Computed values

crystal, symmetry, functional, remark, result
BaNiPu2N4, Cmcm, r²SCAN, -, density of states at the Fermi energy including spin-orbit interaction 0.28 per eV per atom
rhombohedral NdCsTe2, No. 166, HSE06, 4f levels left out, calculated direct band gap 2.62 eV; calculated energy gap including spin-orbit interaction 1.59 eV; calculated lowest direct energy gap with spin–orbit effects 2.38 eV
triclinic Ba2PuO6H, No. 1, r²SCAN+U, -, total magnetic moment per atom 0.0 μB per atom
monoclinic SnAg3P7, No. 11, r²SCAN, -, elastic stiffness C44 30.8 GPa; elastic stiffness C55 28.1 GPa; elastic stiffness C66 45.7 GPa; elastic stiffness C15 13.1 GPa; elastic stiffness C25 -10.8 GPa; elastic stiffness C35 2.9 GPa
ThIBr3, C2/m, r²SCAN+rVV10, -, hole density-of-states effective mass 1.9 mₑ; VB effective density of states at 300 K 6.5e+19 cm⁻³; E(VB) − E(VB−1) 0.10 eV
triclinic C20H16CoN6O10, No. 2, HSE06, -, calculated band gap Eg 3.9 eV
K2EuMgSb2, Pmc21, r²SCAN+rVV10 shifted to the HSE06 gap, -, "long-wavelength refractive index 2.84; ε∞ 8.08; n(589 nm) 2.78; optical birefringence (λ → ∞) 0.269; birefringence at 589 nm 0.163; E_onset (direct absorption, α = 1/μm) 1.02 eV"
orthorhombic Zn2AuPt, No. 47, r²SCAN, -, Pt 5d electron count per atom (filled states) 9.3; Pt 5d-band center vs. EF (occupied states) -3.67 eV; Au 5d electron count per atom (filled states) 9.7; Au 5d-band center vs. EF (occupied states) -5.37 eV; Zn 3d electron count per atom (filled states) 10; Zn 3d-band center vs. EF (occupied states) -7.85 eV